Q: What does DFT-HSE06 give for La2CoPdC [P4/mmm, No. 123]?
A: The density of states within about 0.4 eV of the Fermi level is 0.386 states/eV per atom, the shear modulus (Hill average) is 37.63 GPa, the Young's modulus (Hill average) is 100.5 GPa, the elastic constant C11 is 183.1 GPa, the elastic constant C12 is 62.02 GPa and the elastic constant C13 is 32.18 GPa.

Q: What does DFT-PBEsol give for a neutral yttrium vacancy (next to 3 Sb and 3 Te) in Y8Sb3PTe4 [R-3m, No. 166] (32-atom cell)?
A: The density of states within about 0.4 eV of the Fermi level is 0.332 states/eV per atom.

Q: What does DFT-PBEsol give for SrAu2AlSn [P4/nmm, No. 129] (remark: doubtful)?
A: The density of states within about 0.4 eV of the Fermi level is 0.410 states/eV per atom.

Task: estimate the DFT-PBEsol result for V2Al [I4/mmm, No. 139].
Answer: density of states within about 0.4 eV of the Fermi level 0.997 states/eV per atom

Task: estimate the DFT-PBEsol result for substitutional hafnium on the molybdenum site in A15 Mo3Si (8.33% Hf).
Answer: density of states within about 0.4 eV of the Fermi level 0.473 states/eV per atom

Q: What does DFT-r2SCAN give for SrIrSi [P4/nmm, No. 129]?
A: The density of states within about 0.4 eV of the Fermi level is 0.454 states/eV per atom.

Q: What does HSEsol give for Hf2ZrTaS8 [C2/m, No. 12]?
A: The density of states within about 0.4 eV of the Fermi level is 0.275 states/eV per atom.

Task: estimate the MS-PBEl result for a neutral zirconium-on-palladium antisite (site 2 of 5) in ZrPd14In [P4/mmm, No. 123] (32-atom cell).
Answer: density of states within about 0.4 eV of the Fermi level 0.908 states/eV per atom